Computed values

## Mn3 O6 W1 (space group R-3), (11-20) surface, half a plane of Mn termination above 2 O
r²SCAN+U results
bulk CBM minus lowest unoccupied surface-state energy: 0.11 eV
average surface stress (fxx + fyy)/2 (positive in tension): 0.1 N/m

## cuspidine-type Pr4Ga2O9, O self-interstitial (O_i), at the defect's most favorable μ limit
r²SCAN with HSE06 band edges results
midgap formation energy: 0.73 eV

## F1 Mn1 Sb1 Sr1 (space group P4/nmm), (110) surface, half a plane of MnF termination above SrSb, from the bulk band edges
HSE06 results
IP: 4.04 eV

## chalcopyrite GaAlN2, (102) surface, GaAlN2 termination above GaAlN2
r2SCAN results
E_surf: 2.28 J m⁻²

## Au1 Ca1 (space group Cmcm), (001) surface, Au1 Ca1 termination above Au1 Ca1
r2SCAN results
E_surf: 0.80 J m⁻²

## rutile SnO2, vacancy-Nb pair (V_O–Nb_Sn)
HSE06 results
binding energy of the complex (Nb_Sn^+ + V_O^2+ ⇌ (Nb_Sn-V_O)^3+, > 0 is attractive): -0.56 eV
binding energy of the complex (Nb_Sn^+ + V_O^0 ⇌ (Nb_Sn-V_O)^+, > 0 is attractive): -0.23 eV

## Bi1 Ca2 N1 Sr1 (space group P4/mmm), Bi-on-N antisite (Bi_N)
r²SCAN+rVV10 with HSE06 band edges results
ZPL energy for electron capture by the +1 charge state: 0.66 eV
Franck-Condon shift dFC for capture of an electron by a center of charge +1: 0.17 eV
PL band maximum ħω_max for radiative capture of a CBM electron in charge state +1: 0.49 eV
emission FWHM at 300 K for electron capture in charge state +1: 0.22 eV

## wolframite-type InNbO4, Mg dopant on an In site (Mg_In)
DD-RSH-CAM results
emission FWHM at 300 K for electron capture in charge state 0: 0.81 eV

## B1 Ni6 Si2 (space group P-62m), (11-20) surface, Ni termination above 2 Ni
r2SCAN results
electron work function: 4.86 eV

## BaSrHf2O6 (space group I-42m), (001) surface, ending in Hf2O4 over BaSrO2, from the bulk band edges
HSE06 results
EA: 0.86 eV

## Ta5VC6 (space group C2/m), neutral V vacancy, V-rich
r2SCAN results
defect formation enthalpy ΔHf: 3.39 eV

## In2 O9 Sc4 (space group P-3c1), Sc-on-In antisite (Sc_In), at the defect's most favorable μ limit
r²SCAN with HSE06 band edges results
remark: further charges may be stable
formation energy E_f of the defect with charge 0 for a Fermi level at the top of the valence band: -0.07 eV

## monoclinic AlNbO4, neutral O vacancy (V_O), 4i site at (0.37, 0, 0.81), O-rich conditions
r2SCAN results
formation energy without structural relaxation: 6.49 eV
total moment difference (final − initial): 0.0 μ_B

## Cr2 O12 Ru1 Sr6 (space group C2/m)
r2SCAN results
average volume per atom: 13.2 Å3/atom

## FeSn2 (space group I4/mcm), (110) surface, ending in 2 Sn over Sn
r2SCAN results
electron work function: 4.45 eV

## nordenskiöldine (CaSn(BO3)2), Be dopant on a B site (Be_B)
r²SCAN with HSE06 band edges results
(0/-) charge transition level above the VBM: 1.95 eV
(0/-) charge transition level below the CBM: 3.93 eV

## wurtz-stannite Ag2ZnSiS4, P dopant on a Si site (P_Si)
HSE06 results
(+/-) charge transition level above the VBM: 1.83 eV
(+/-) charge transition level below the CBM: 0.71 eV

## filled skutterudite UFe4P12, (110) surface, 2 P termination above Fe2P2, from the bulk band edges
r2SCAN results
IP: 5.15 eV

## α-AlF3
r²SCAN with HSE06 band edges results
remark: only lower bounds
p-type Fermi-level pinning energy relative to the valence band maximum: 0.07 eV

## Li2ZnSnSe4 (space group Pc), N on Se's site, site 2a at 0.12 0.18 0.5
HSE06 results
remark: further charges may be stable
(0/-) charge transition level above the VBM: 0.71 eV
(0/-) charge transition level below the CBM: 1.86 eV

## MgHgSe2 (space group P3m1), Li on Mg's site
DD-RSH-CAM results
(+/0) charge transition level above the VBM: 0.02 eV
(+/0) charge transition level below the CBM: 1.61 eV
(0/-) charge transition level above the VBM: 0.06 eV
(0/-) charge transition level below the CBM: 1.56 eV

## Ag2 Bi1 Sb1 Se4 (space group Imma), Bi-on-Ag antisite (Bi_Ag), under growth conditions most conducive to the defect, on the 4a site at (0, 0, 0)
r²SCAN with HSE06 band edges results
remark: further charges may be stable
formation energy E_f of the defect with charge +2 for a Fermi level at the top of the valence band: 0.11 eV
formation energy E_f of the defect with charge +1 for a Fermi level at the top of the valence band: 0.76 eV
formation energy E_f of the defect with charge 0 for a Fermi level at the top of the valence band: 1.42 eV

## Cu4Si (space group I4/m), (101) surface, ending in Cu over Cu and Si
r2SCAN results
E_surf: 1.62 J m⁻²

## Ag2 Ba1 Cu1 O8 V2 (space group P-1), (001) surface, half a plane of Cu termination above O, O, Ag, O, V, O and Ba
r2SCAN results
E_surf: 0.67 J m⁻²